DFT results

Task: estimate the HSE06 result for a (1 1 0)-oriented surface of cubic CsLiSeO₄ (F4̄3m) (d_slab = 8.6 Å).
Answer: surface energy per unit area 0.29 J/m²

Task: estimate the r2SCAN result for a (0 1 0)-oriented surface of orthorhombic W₃Mo₂Ni (Amm2) (d_slab = 4.8 Å).
Answer: surface energy per unit area 3.37 J/m²

Q: What does r2SCAN+rVV10 give for a (1 1 0)-oriented surface of tetragonal V₄MnAl (P4/mmm) (d_slab = 4.2 Å)?
A: The surface energy per unit area is 2.73 J/m².

Q: What does PBEsol give for a (1 0 0)-oriented surface of monoclinic Ca₂Bi₃ (C2/m) (d_slab = 12.0 Å)?
A: The surface energy per unit area is 0.57 J/m².

Task: estimate the SevenNet-l3i5+D3(BJ) (machine-learned potential) result for the (010) surface of CdHg4Te5 (Imm2) (11.5 Å film).
Answer: surface energy per unit area 0.26 J/m²

Q: What does rMS-RPBEl give for a (1 1 0)-oriented surface of tetragonal ordered ScAs₀.₅Sb₀.₅ (P4/mmm) (d_slab = 14.0 Å) (remark: doubtful: it includes the strain energy of another functional's geometry)?
A: The surface energy per unit area is 0.48 J/m².

Q: What does PBEsol give for a (0 1 0)-oriented surface of orthorhombic TiNbRu₃Al (Amm2) (d_slab = 6.4 Å)?
A: The surface energy per unit area is 2.73 J/m².

Q: What does PBEsol give for a (0 0 1)-oriented surface of monoclinic NbCuTe₂ (P2₁/m) (d_slab = 20.6 Å)?
A: The surface energy per unit area is 0.61 J/m².

Q: What does r2SCAN+rVV10 give for a (1 0 1)-oriented surface of tetragonal CaPb (P4/mmm) (d_slab = 11.2 Å) (remark: doubtful: it includes the strain energy of another functional's geometry)?
A: The surface energy per unit area is 0.69 J/m².

Task: estimate the HSE06 result for the (110) surface of MgRhSb (F-43m) (13.1 Å film) (remark: doubtful: it includes the strain energy of another functional's geometry).
Answer: surface energy per unit area 1.00 J/m²

Task: estimate the PET-OMat-S (machine-learned potential) result for a (112̄0)-oriented surface of rhombohedral NiGeO₃ (R3̄) (d_slab = 7.4 Å).
Answer: surface energy per unit area 1.37 J/m²

Task: estimate the BEEF-vdW result for a (0 0 1)-oriented surface of monoclinic Cu₂ZrS₃ (C2/m) (d_slab = 12.8 Å) (remark: doubtful: it includes the strain energy of another functional's geometry).
Answer: surface energy per unit area 0.45 J/m²

Q: What does MS-PBEl give for the (110) surface of WRh (P4/mmm) (7.7 Å film) (remark: doubtful: it includes the strain energy of another functional's geometry)?
A: The surface energy per unit area is 3.39 J/m².

Task: estimate the MACE-MPA-0 (machine-learned potential) result for a (0001)-oriented surface of hexagonal Mn₃Ge (P6₃/mmc) (d_slab = 6.2 Å).
Answer: surface energy per unit area 1.58 J/m²

Q: What does r2SCAN give for a (101̄0)-oriented surface of trigonal MgLaPd₂Ge₂ (P3̄m1) (d_slab = 7.5 Å)?
A: The surface energy per unit area is 1.43 J/m².

Q: What does HSE06 give for a (0 0 1)-oriented surface of orthorhombic NiAu₆Cu₅ (Immm) (d_slab = 11.9 Å) (remark: doubtful: it includes the strain energy of another functional's geometry)?
A: The surface energy per unit area is 1.14 J/m².

Q: What does HISS give for a (1 0 1)-oriented surface of tetragonal IrAuSn₄ (P4/mmm) (d_slab = 15.0 Å) (remark: doubtful: it includes the strain energy of another functional's geometry)?
A: The surface energy per unit area is 0.61 J/m².

Q: What does r2SCAN+D3(BJ) give for a (112̄0)-oriented surface of hexagonal BaIrO₃ (P6₃mc) (d_slab = 11.4 Å)?
A: The surface energy per unit area is 0.90 J/m².

Task: estimate the LDA result for a (1 0 0)-oriented surface of tetragonal Zr₂ZnAl (I4/mmm) (d_slab = 6.4 Å) (remark: doubtful: it includes the strain energy of another functional's geometry).
Answer: surface energy per unit area 1.98 J/m²

Q: What does r2SCAN+SOC give for a (0 0 1)-oriented surface of orthorhombic YIrGa (Pnma) (d_slab = 11.5 Å)?
A: The surface energy per unit area is 1.59 J/m².

Task: estimate the SevenNet-0+D3(BJ) (machine-learned potential) result for the (100) surface of ScTiTaO6 (P42nm) (7.1 Å film).
Answer: surface energy per unit area 1.23 J/m²

Q: What does r2SCAN+SOC give for a (1 0 0)-oriented surface of tetragonal CaTi₂Ir₂ (I4/mmm) (d_slab = 4.2 Å) (remark: doubtful: it includes the strain energy of another functional's geometry)?
A: The surface energy per unit area is 1.66 J/m².

Task: estimate the PBEsol result for a (0 0 1)-oriented surface of cubic SrPtGe (P2₁3) (d_slab = 6.6 Å).
Answer: surface energy per unit area 1.07 J/m²

Task: estimate the HSE06 result for a (0 0 1)-oriented surface of monoclinic BaPdIn (C2/m) (d_slab = 11.4 Å) (remark: doubtful: it includes the strain energy of another functional's geometry).
Answer: surface energy per unit area 0.41 J/m²